Simulation summary

titanium substituting for a single rhodium atom 3.3 Å beneath the silicon-terminated (011) surface of RhSi in the MnP structure (axes b < a < c) was studied in rev-vdW-DF2, where its vertical offset of Ti above the highest atoms of the clean substrate equals -3.13 angstrom, its deviation of the titanium atom from the regular lattice position equals 0.22 angstrom, its distance from the titanium atom to its nearest silicon neighbor equals 2.55 angstrom, its distance from the titanium atom to its nearest rhodium neighbor equals 2.67 angstrom, its AIM atomic charge q_Ti equals 1.28 e and its Δr_max (host atoms) equals 0.25 angstrom.
Ti in place of one Mo atom 1.4 Å below the Mo(100) surface was studied in rev-vdW-DF2, where its vertical offset of Ti above the highest atoms of the clean substrate equals -1.48 angstrom, its deviation of the titanium atom from the regular lattice position equals 0.04 angstrom, its distance from the titanium atom to its nearest molybdenum neighbor equals 2.49 angstrom, its AIM atomic charge q_Ti equals 0.98 e and its Δr_max (host atoms) equals 0.05 angstrom.
Within rev-vdW-DF2, titanium replacing one host atom in the outermost plane of the iridium (100) surface (remark: the real surface reconstructs, unlike this one) is found to have a vertical offset of Ti above the highest atoms of the clean substrate of 0.11 angstrom, a deviation of the titanium atom from the regular lattice position of 0.11 angstrom, a distance from the titanium atom to its nearest iridium neighbor of 2.68 angstrom, an AIM atomic charge q_Ti of 1.37 e and a Δr_max (host atoms) of 0.06 angstrom.